Compound, System, Method, Remark, Result
PtF₅* dissociation to PtF₄* + F* at the (111) surface of platinum, -, RPBE//rev-vdW-DF2, -, activation energy from the adsorbed reactant 0.59 eV
reaction Ru(dmpd)2* → Ru(CH3C(CH)CHC(CH2)CH3)(dmpd)* + H* on Ru(0001) precovered with 10.1 H per nm², "1.59 nm² cell, dmpd: 2,4-dimethylpentadienyl", optB88-vdW//rev-vdW-DF2, the same calculation in rev-vdW-DF2 missed its lab check on clean surfaces' barriers; the search may have missed a lower arrangement of the layer, "activation energy from the adsorbed reactant 0.37 eV; ΔEa,app (covered − clean), with gas-phase reference states 0.33 eV"
ring-opening step cyclo[C(CH)CHCHCHCH]* -> CHCHCHCHCCH* on the Ir(100) surface, -, RPBE//rev-vdW-DF2, -, activation energy from the adsorbed reactant 0.81 eV
decomposition of surface-bound MoO₂Cl₂ to surface-bound MoOCl₂ and O on Mo(110) with 7.1 coadsorbed CO per nm², slab cell with a surface area of 1.12 nm², r²SCAN+rVV10//rev-vdW-DF2, the same calculation in rev-vdW-DF2 missed its lab check on clean surfaces' barriers; it may split as it lands, activation energy from the adsorbed reactant 0.41 eV
the reaction CHC* → CH* + C* on Sc/Si-terminated ScSi(010) (axes c < a < b), -, RPBE//rev-vdW-DF2, -, activation energy from the adsorbed reactant 1.77 eV
"cleavage of fluorine from surface-bound AlCl₂F, with AlCl₂ and F both staying adsorbed, on Ni₂Al₃(101̄1) terminated by aluminum", -, RPBE//rev-vdW-DF2, -, activation energy from the adsorbed reactant 0.52 eV; transition-state energy referenced to the vapor-phase reactant -1.40 eV
splitting of surface-bound HfNF₂ into surface-bound HfF₂ and one nitrogen adatom on the hafnium/nitrogen-terminated (100) face of HfN, -, rev-vdW-DF2, this method missed its lab check; the saddle has no imaginary mode on a rigid slab; a much lower path may exist, activation energy from the adsorbed reactant 2.90 eV
reaction HF* → F* + H* on Si-terminated MnP-type RhSi(011) (axes b < a < c) precovered with 10.1 F per nm², slab cell with a surface area of 1.58 nm², RPBE//rev-vdW-DF2, "the surface itself rearranges; the layer rearranges into a lower form than its reference; the layer has a lower arrangement that the search missed; counts from the reactant's rearranged layer; the top may be too high, as its layer is in a higher form than the reactant's; may include a further rebuilding of the surface", activation energy from the adsorbed reactant 0.50 eV
"decomposition CH₂N(CH₂)CH₂* → CH₂NCH₂* + CH₂* on CuAl(001) in its η2 phase (Al/Cu-terminated, axes b < c < a)", -, optB88-vdW//rev-vdW-DF2, the same calculation in rev-vdW-DF2 missed its lab check; a much lower path may exist, activation energy from the adsorbed reactant 1.58 eV
the reaction NbI5* → NbI4* + I* on Si-terminated NbSi2(10-12) precovered with 6.5 CH3 per nm², 1.53 nm² cell, RPBE//rev-vdW-DF2, "the surface itself rearranges; includes a transfer of charge that depends on the cell, and is probably overstated; the barrier may be far too high, as the path may not begin at the reactant's lowest pose; the layer rearranges into a higher form than its reference, and a lower one may exist; may include a further rebuilding of the surface", activation energy from the adsorbed reactant 4.31 eV
reaction RuH₂(PF₃)₄* → RuH(PF₃)₄* + H* on Al-terminated RuAl(100) precovered with 2.5 CH₃ per nm², slab cell with a surface area of 1.61 nm², RPBE//rev-vdW-DF2, "an adsorbed state may be short-lived; only an estimate, as no saddle converged; the reactant is unbound in this method, so this means little", activation energy from the adsorbed reactant 0.57 eV
"elementary step CH₃* → CH₂* + H* on the Si-precovered (15.8 per nm²) Si-terminated PtSi(011) surface, axes b < a < c", slab cell with a surface area of 1.58 nm², RPBE//rev-vdW-DF2, "the surface itself rearranges; the layer rearranges into a lower form than its reference; the barrier may be too high, as the path starts above the reactants' lowest state; the search may have missed a lower arrangement of the layer", activation energy from the adsorbed reactant 2.35 eV
elementary step AlH(CH₃)₂* → AlH(CH₃)* + CH₃* on NiAl(110) (Al/Ni termination) precovered with 2.4 Cp per nm², slab cell with a surface area of 1.64 nm², rev-vdW-DF2, "this method missed its lab check on clean surfaces' barriers; the layer rearranges into a higher form than its reference, and a lower one may exist; the search may have missed a lower arrangement of the layer", activation energy from the adsorbed reactant 0.63 eV
cleavage of SiH₂I₂* into SiH₂I* and I* on CsCl-structured RuSi(110) with Ru/Si termination and 5.1 preadsorbed I per nm², slab cell with a surface area of 0.97 nm², rev-vdW-DF2, "this method missed its lab check on clean surfaces' barriers; the barrier may be too low, as DFT didn't follow the whole path", activation energy from the adsorbed reactant 0.68 eV; reverse activation energy relative to the separately adsorbed products 1.08 eV; transition-state energy referenced to the vapor-phase reactant 0.15 eV
reaction Sc(Me-amd)Cp2* → Sc(cyclo[CCHCHCHCH])(Me-amd)(Cp)* + H* on Al/Sc-terminated Al3Sc(111) precovered with 3.4 C2H5 per nm², "2.03 nm² cell, Me-amd: N,N'-dimethylacetamidinate", rev-vdW-DF2, this method missed its lab check on clean surfaces' barriers, activation energy from the adsorbed reactant 1.39 eV; transition-state energy referenced to the vapor-phase reactant 0.57 eV
the reaction HCOOH* → HCOO* + H* on Rh(111) precovered with 2.5 Me-amd per nm², "1.57 nm² cell, Me-amd: N,N'-dimethylacetamidinate", rev-vdW-DF2, this method missed its lab check on clean surfaces' barriers, activation energy from the adsorbed reactant 0.42 eV; reverse activation energy relative to the separately adsorbed products 0.98 eV
reaction Cu(dmap)2* → Cu(CH3N(CH3)CH2C(CH3)O)(dmap)* + H* on Al-terminated θ-CuAl2(001), dmap: 1-dimethylamino-2-propoxide, r²SCAN+rVV10//rev-vdW-DF2, "the same calculation in rev-vdW-DF2 missed its lab check; a bond is so stretched that an adsorbate may be little more than its pieces; the barrier may be too low, as DFT didn't follow the whole path; the barrier may be far too high, as the path may not begin at the reactant's lowest pose", activation energy from the adsorbed reactant 1.81 eV
step [CH₃][N]1[Si]2[N]([CH₃])[C]12[CH₃]* -> cyclo[C(CH₃)N(CH₃)SiN(CH₃)]* on Ni(111), -, RPBE//rev-vdW-DF2, an earlier saddle may be higher; further bonds break past the saddle, activation energy from the adsorbed reactant 1.85 eV
Co(CH₂CHCH₂)(CO)₃* → Co(CH₂CHCH₂)(CO)₂* + CO* on CH₂CHCH₂-precovered (2.6 nm⁻²) Co/Si-terminated CoSi(100), slab cell with a surface area of 1.56 nm², rev-vdW-DF2, "this method missed its lab check on clean surfaces' barriers; the barrier may be too high, as the path starts above the reactants' lowest state", activation energy from the adsorbed reactant 0.90 eV
H loss from CH₃CH₂CH₂CH₃* to give CH₃CH₂CH₂CH₂* and H* on the Si-terminated (210) facet of TiSi (axis convention b < c < a), -, r²SCAN+rVV10//rev-vdW-DF2, the same calculation in rev-vdW-DF2 missed its lab check, activation energy from the adsorbed reactant 1.18 eV; transition-state energy referenced to the vapor-phase reactant 0.66 eV
"fragmentation of surface-bound CHCN into CH and CN adsorbates on NiSi(010) (Ni and Si in the terminating layer, unit cell edges b < a < c)", -, RPBE//rev-vdW-DF2, -, activation energy from the adsorbed reactant 1.08 eV
SiCl₃F* dissociation to SiCl₃* + F* on the CoSi₂(110) surface exposing both Co and Si, -, rev-vdW-DF2, "this method missed its lab check; the path may rise further; only an estimate, as no saddle converged", activation energy from the adsorbed reactant 0.70 eV; transition-state energy referenced to the vapor-phase reactant 0.30 eV
CH₂CHCHC* dissociation to CHCHCHC* + H* at the (0001) surface of cobalt, -, RPBE//rev-vdW-DF2, -, activation energy from the adsorbed reactant 0.59 eV
the reaction Mo((CH3)3CN)2(N(CH3)2)2* → Mo((CH3)3CN)2(CH3NCH2)(N(CH3)2)* + H* on Si-terminated Mo5Si3(110), -, RPBE//rev-vdW-DF2, "the reactant is unbound in this method, so this means little", activation energy from the adsorbed reactant 2.36 eV